First-principles data

Calculations on ZrNb2CrC4 (space group R3m) with PET-OMat-S (machine-learned potential) yield a c<sub>44</sub> of 174.9 GPa, a polycrystalline Poisson's ratio ν (Hill average) of 0.249, a longitudinal sound velocity v<sub>l</sub> (polycrystalline) of 7.970 km s⁻¹, a v<sub>t</sub> (polycrystal) of 4.609 km s⁻¹ and a Debye temperature from elastic wave velocities of 682.5 K. With PBEsol+DMFT, we obtain for a Li atom occupying a Mn lattice site in manganese mononitride (MnN) (space group I4/mmm) (1 in every 16 substituted) a largest screened d-shell local moment in the paramagnetic phase of 3.221 μB and a maximum short-time (τ = 0) d-shell moment of 3.482 μB. With DFT (PBEsol), we obtain for a neutral Ti vacancy defect (site 2 of 2) in Ti<sub>3</sub>Sb (space group I4/mmm) (36-site supercell, μ_Ti at the Ti-rich limit) a defect formation enthalpy ΔH<sub>f</sub> of 1.61 eV. Calculations on a 2D sheet of PoSbBr (space group P3m1) (3-layer stack) with TPSS (remark: doubtful) yield a WF of 6.34 eV. Calculations on a Si atom occupying a Pd lattice site in Pd<sub>2</sub>Ta (space group Immm) (1 in every 18 substituted) with DFT (r2SCAN) yield a unit-cell parameter a of 2.840 Å, a b of 3.889 Å, a lattice parameter c of 8.408 Å, a mean distance between the dopant and its 12 nearest neighbours of 2.790 Å and a relative change in volume per atom of -0.378 %. Calculations on a neutral Ag vacancy defect in In<sub>2</sub>AgNb (space group P4/mmm) (32 atoms per supercell, pure elements as reference) with DFT (PBEsol) yield a defect formation enthalpy ΔH<sub>f</sub> of 0.86 eV. Calculations on ordered ScSe<sub>0.25</sub>S<sub>0.75</sub> (space group Pm-3m) with hybrid DFT (HSE06) yield a DOS within ~0.4 eV of E<sub>F</sub> of 0.459 states/eV per atom. With hybrid DFT (HSE06), we obtain for CoSmSi<sub>3</sub> (space group Fmm2) a DOS within ~0.4 eV of E<sub>F</sub> of 0.346 states/eV per atom and a largest local magnetic moment (spin contribution) of 5.267 μB.